DFT results

r²SCAN gives the recoil ejection of Cl from the surface of aminated monoclinic HfO2(001), with 3.8 bridging NH2 and 3.8 bridging OH per nm², then modified (added HCl: 5.7 per nm²) (kick along the outward normal to the Cl atom, which has no covalent bonds to the surface and lies 0.08 Å below the highest atom, 1.06 nm² cell at 0 K) a Cl-H distance at its nearest contact with the surface (before the kick) of 1.88 Å and an initial Bader charge of the Cl recoil atom of -0.78 e.